Computed values

With PBE0-D3(BJ)/SMD//B3LYP-D4, we obtain for the wet-etch step in which H3PO4 in water breaks the Si-O bond of the SiO2 cluster model Si(OH)3-OSi(OH)3 (6 further explicit waters, etchant at 1 mol/L, associative path) (remark: this method missed its lab check; the change with temperature is unreliable) a log10 of the Eyring rate per bond in s⁻¹ (80 °C, 1 mol/L of etchant) of 1.9 and a log10 of the Eyring rate per bond in s⁻¹ (160 °C, 1 mol/L of etchant) of 1.6. With LC-ωPBE-D3(BJ)/SMD//B3LYP-D4, we obtain for the wet-etch step in which H2SO4 in water breaks the Al-N bond of the AlN cluster model Al(OH)2(H2O)-NHAl(OH)2(H2O) (3 further explicit waters, etchant at 1 mol/L, its parts already together, a path on which the metal first binds the new group) (remark: this method missed its lab check; the change with temperature is unreliable; the metal has fewer neighbors than in many solids, so may react far more easily than its film; the metal may hold too few waters; ωB97M-V's barriers on metals are below measured ones; forms with a further bridge, which can be much lower, were left out) a log10 of the Eyring rate per bond in s⁻¹ (80 °C, 1 mol/L of preassociated etchant) of 1.8 and a log10 of the Eyring rate per bond in s⁻¹ (160 °C, 1 mol/L of preassociated etchant) of 4.0. Calculations on the aqueous cleavage of the Ge-H bond of Ge(SiH3)3-H (a cluster model of SiGe) by HF2⁻ with NH4⁺ (3 further explicit waters, etchant at 1 mol/L, its parts already together, direct path with no adduct) with LC-ωPBE-D3(BJ)/SMD//B3LYP-D4 (remark: this method missed its lab check; the change with temperature is unreliable; ωB97M-V's barriers for Ge and SiGe are far above those from measured etch rates) yield a log10 of the Eyring rate per bond in s⁻¹ (80 °C, 1 mol/L of preassociated etchant) of -9.1. Calculations on F⁻-induced Si–Ge bond scission in the SiGe model cluster Si(GeH3)(OH)2-GeH3 in water (6 further explicit waters, etchant at 1 mol/L, associative path) with r²SCAN-D4/SMD//B3LYP-D4 (remark: this method missed its lab check; the change with temperature is unreliable; ωB97M-V's barriers for Ge and SiGe are far above those from measured etch rates) yield a log10 of the Eyring rate per bond in s⁻¹ (80 °C, 1 mol/L of etchant) of 7.3.